In4AlP4As (space group R3m), (11-20) surface, 8.3 Å film by PBE => electron affinity (EA) 4.02 eV
Ti2N2ClBr (space group R3m, rhombohedral), nanosheet, 3-layer slab by PBE+D3(BJ) => average nearest-neighbor distance ⟨dNN⟩ 2.227 angstrom, geometric thickness (center to center of the outermost atoms) 24.47 angstrom, average layer-to-layer distance 9.197 angstrom
rutile TiO2 (space group P42/mnm), Al substituting for Ti, under +1.2% of biaxial strain in the (001) plane, 1 in 8 by PBEsol => length of lattice vector a 4.649 angstrom, c 2.906 angstrom, average bond length at the dopant site (6 nearest neighbors) 1.939 angstrom, relative variation of the volume per atom -0.518 %
demicheleite-(I) (BiSI), tellurium incorporated on the iodine sublattice (Te_I), 1 out of 8 by LDA (remark: doubtful: it includes the strain energy of another functional's geometry) => substitution energy E_sub 1.98 eV
(100) marcasite-type NiSb2 surface, t_film = 10.4 Å by PBE => computed VBM–CBM gap 0.00 eV
(100) RhPd2 surface (space group C2/m, monoclinic), t_film = 13.5 Å by PBE => average DOS within approximately ±0.2 eV of the Fermi level 2.311 states/eV per atom
HfTiSi2 (space group P21/m), (110) surface, 12.0 Å film by r2SCAN => average DOS within approximately ±0.2 eV of the Fermi level 0.584 states/eV per atom
Li2ZnSi3 (space group P3m1) by PBE => average DOS within approximately ±0.2 eV of the Fermi level 0.200 states/eV per atom